Simulation summary

FeCoNi(100) slab (space group I4mm), 3.7 Å slab / DFT (r2SCAN) / net spin moment: 1.88 μ_B/atom
NiClI (space group R3m) / MS2 / net spin moment: 0.67 μ_B/atom
FeNi3ZnAl3(110) slab (space group P4mm), 6.2 Å slab / DFT (PBE) / net spin moment: 0.21 μ_B/atom
manganese(II) telluride (MnTe) (space group Fm-3m), (110)-oriented surface, 9.9 Å slab / DFT (PBEsol) (remark: not the ground state) / net spin moment: 2.16 μ_B/atom
H2CrO2 (space group Cmc21), sheet, 1 ML / DFT (r2SCAN) (remark: not the ground state) / net spin moment: 0.80 μ_B/atom
cerium oxytelluride (Ce2O2Te) (space group I4/mmm) / DFT (PBE) / net spin moment: 0.40 μ_B/atom
MnFePdSi, (110) film, about 8 Å thick / DFT (PBEsol) / net spin moment: 1.15 μ_B/atom
lithium iron(III) oxide (LiFeO2) (space group R-3m) / DFT (r2SCAN) / net spin moment: 1.25 μ_B/atom
Co2NiPt2CuAl6 (space group Pmm2) / DFT (PBEsol) / net spin moment: 0.10 μ_B/atom
Heusler Ru2FeSi(110) slab, 4.2 Å slab / DFT (PBEsol) / net spin moment: 0.81 μ_B/atom
gamma-nickel / DFT (r2SCAN) / net spin moment: 0.73 μ_B/atom [lab value: saturation moment per atom 0.61 μB (fcc, 0 K)]
CdNiO2(11-20) slab (space group P3m1), 9.8 Å slab / DFT (PBE) / net spin moment: 0.50 μ_B/atom